hybrid DFT (HSE06) run on H at an interstitial site in amorphous In-Nb oxide (In:Nb = 5:1 at. ratio) (remark: a learned potential made the glass; not checked against measurements; only 4 of 12 sites gave a value; in r2SCAN it would probably ionise first at some sites) finished: standard deviation over sites of the lowest single-hop barrier, charge -1, from H on metal to a hydroxyl = 0.32 eV
dielectric-dependent range-separated hybrid r2SCAN run on vanadium on W's site in free-standing monolayer WSi2N4 (remark: such values missed their lab check) finished: (0/1-) acceptor level above the valence band = 1.03 eV, (0/1-) acceptor level below the conduction band = 2.23 eV, (0/-1) charge transition level relative to the vacuum level = -4.76 eV
r2SCAN+rVV10 run on bare Rh(111), band of the antisymmetric Rh-O stretch of O bonded to C and three Rh (mixed with the skeletal bend at Rh bonded to O and 9 Rh; the higher in wavenumber of 2 such; one mode per cell) at the reacting site before the step OMe* + H* → MeOH (earlier: MeOH dissociates at a bond to H), 1.0 nm² cell finished: average length of the bonds undergoing the stretching vibration = 2.101 angstrom, Cartesian force constant of the bonded pair projected onto the bond axis = 5.5 eV/Å², band composition (share of the assigned motion) = 62 %
RPBE on r2SCAN+rVV10 geometries run on a shorted capacitor of polar (Pca21) Hf0.5Zr0.5O2 (001) between Nb-ended NbN(111) electrodes, 8 cation planes thick, ordered alloy, rock-salt NbN strained to fit the film, abrupt single-domain model, polarization counted from cubic fluorite (remark: not checked against measurements; an electrode reconstructed; a band edge may be pinned at the Fermi level) finished: out-of-plane internal field E_int in the film (positive if parallel to the polarization) = -2.8 MV/cm
harmonic transition-state theory on r2SCAN+rVV10//rev-vdW-DF2 run on reaction Ir(cod)(Cp)* → Ir(cyclo[CCHCHCHCH])(cod)* + H* on Ir(111) precovered with 7.4 O per nm², 1.61 nm² cell, cod: 1,5-cyclooctadiene (remark: the same calculation in rev-vdW-DF2 missed its lab check on clean surfaces' barriers; the barrier may be too high, as the path starts above the reactants' lowest state; any barrier to entering the layer is left out; may be too fast, as any rise to the separated fragments isn't counted) finished: log10 of the reactive sticking coefficient at 300 °C, neglecting site blocking by the layer = 0.0
PBE0-D3(BJ)/SMD//B3LYP-D4 run on aqueous cleavage of the Si-O bond of Si(OH)2F-OH by two HF, 3 further explicit waters, etchant at 1 mol/L, its parts already together, associative path (remark: this method missed its lab check) finished: overall free-energy barrier ΔG‡ (25 °C, largest climb from the reactants or any earlier minimum) = 46.5 kJ mol⁻¹, log10 of the per-bond transition state theory rate in s⁻¹ at 25 °C with 1 M preformed etchant complex = 4.6
RPBE run on Ag self-diffusion in bulk fcc Ag (remark: the same calculation in r2SCAN missed its lab check) finished: Qd, including any defect formation = 1.18 eV
r2SCAN+rVV10 run on SnF4(001) facet, ligand transfer F* + TiCl4 → Cl* + TiFCl3, which hands Cl to a top Sn atom (originally bonded to 6 F; already with 1 Cl in place of as many F), 1.65 nm² cell (remark: not checked against measurements) finished: adsorption energy E_ads prior to reaction, with negative values for exothermic adsorption = -0.42 eV, final-state energy before desorption, relative to the separated reactants = 0.21 eV, overall reaction energy for the lowest-energy surface structure found, separated reactants to separated products = 0.42 eV
rev-vdW-DF2//r2SCAN+rVV10 run on CdF2(111), reaction CdBr2* → Cd vacancy + CdBr2(g) at a top Cd atom (originally bonded to 7 F), 1.50 nm² cell (remark: not checked against measurements) finished: energy to desorb the etch product = 3.65 eV
r2SCAN+rVV10 run on near-interface hydrogen interstitial in a-Al2O3/ML-MoS2, 2.4 Å into the amorphous Al2O3 from interface 1, bonded to 1 O at charge +1, bonded to 1 H at charge -1 (remark: one site in one model; shallow levels aren't counted; its depth differs with its charge) finished: equilibrium defect charge for any Fermi-level position within the band gap of monolayer MoS2 = 1 e
DFT (r2SCAN) run on an O vacancy near the interface of HfO2/SiO2 on Si(001) (model 2), 4.6 Å into the amorphous HfO2 from interface 3, the second interface of SiO2 with HfO2, at a site bonded to 3 Hf, Fermi level at the VBM of Si, against O2 molecules (remark: one site in one model; a lower structure may be missing; not checked against measurements) finished: E_f (q = +2) = 4.69 eV
CCSD(T)//ωB97X-D3(BJ) run on gaseous AlCl3(thf), name: trichloro(tetrahydrofuran)aluminium (remark: not checked against measurements; the ion is at best metastable) finished: vertical detachment energy of the anion (weakly bound fragments) = 2.85 eV
LAK on r2SCAN geometries run on cubic ZnS (F-43m) with I on 3.12% of the S sites (8.0×10²⁰ cm⁻³), periodic array of neutral dopants, at the undoped r2SCAN lattice, no spin-orbit coupling (remark: not checked against measurements; the sampled k-points may miss some valleys) finished: Fermi level position above the CBM = 0.890 eV
HSE06-D3(BJ)//r2SCAN+rVV10 run on hydroxylated α-Al2O3(0001) with 15.3 bridging OH/nm², reaction O-H* + AlBr3 → O-AlBr2* + HBr (first ligand exchange), 1.37 nm² cell (remark: not checked against measurements) finished: E(separated products, best site found) − E(separated reactants) = -2.07 eV
DFT (r2SCAN) run on BAs [F-43m], interstitial Li at the As core of the 30° Shockley partial, Burgers vector 1/6⟨112⟩, line along ⟨110⟩, glide plane (111), core structure: glide set, with its core atoms paired along the line, one defect per 13.5 Å of line finished: shortest interatomic distance from Li in the bulk crystal (charge state +1) = 2.12 angstrom, Löwdin charge of Li in the bulk, charge state +1 = 0.77 e
PBEsol on HSE06 geometries run on diamond cubic Si, zinc–cobalt complex (Zn_Si–Co_i), charge -1, spin 1, about C3v symmetry, nucleus: Si with 4 Si at 2.36 to 2.39 Å and 1 Co at 2.78 Å, 2.78 Å from the atom with the most spin, mean of 3 alike (remark: the isotropic part lacks core polarization) finished: isotropic ²⁹Si hyperfine parameter A_iso = -10.7 MHz, axial spin-dipolar term b of the ²⁹Si A-tensor (A∥ = a_iso + 2b) = -0.94 MHz